First-principles data

compound	space group	case	functional	remark	total-energy difference E − E_Pmm2 [meV atom⁻¹]
ordered PbZr0.5Ti0.5O3	#25	relaxed from Pm	PW91	doubtful: it includes the strain energy of another functional's geometry	-0.18